When Ba2HfSe4 in P21/m (+2.25% shear strain between [100] and [010]) is calculated with HSE06 hybrid DFT, the theoretical energy gap is 3.00 eV.
We ran HSE12s on RuCoCuAl in P4mm (remark: doubtful: the run may have ended in a false, metastable or unconverged electronic or spin state) and found that its density of states N(E) averaged over approximately E_F ± 0.2 eV is 0.290 states/eV per atom, its DOS spin polarization near E_F is -30.51 % and its max. atomic spin moment m_s is 1.869 μ_B.
When WSi8 in I4/mmm is calculated with HSE06 hybrid DFT, the formation energy is 0.48 eV/atom.
When Sb3Al5PAs7 in Pm is calculated with rSCAN (remark: doubtful: it includes the strain energy of another functional's geometry), the formation energy is -0.21 eV/atom.
We ran WC on ε-Cu3Sn in Pmmn (+2.4% uniaxial strain along [010]) and found that its density of states N(E) averaged over approximately E_F ± 0.2 eV is 0.258 states/eV per atom.
When GdPd₂Ga₃ in P6/mmm (cell parameters taken from GdPd₂Al₃) is calculated with r2SCAN meta-GGA, the density of states N(E) averaged over approximately E_F ± 0.2 eV is 0.373 states/eV per atom, the DOS spin polarization near E_F is -8.86 % and the max. atomic spin moment m_s is 6.843 μ_B.
When AuSi4P2 in C2/m is calculated with WC, the theoretical energy gap is 0.00 eV.
We ran SOGGA on Ti₂Mo₂N₃ in I4/mmm and found that its formation energy is -1.27 eV/atom.
When ScPtCo2 in P4/mmm (spins up-up-down-down) is calculated with WC, the net spin moment is 0.00 μB/atom.
When CdSnZn₂Te₄ in I4̄ is calculated with DFT (PBEsol), the cell volume per atom is 33.2 Å³ per atom.
When Pt₃Tl₂SeS in R3m is calculated with r2SCAN meta-GGA (remark: doubtful: it relaxed to a cell whose proportions differ from the given one's by over 8%), the cell volume per atom is 22.2 Å³ per atom.
When AuAlOSe in P4/nmm is calculated with r²SCAN+rVV10, the cell volume per atom is 15.6 Å³ per atom.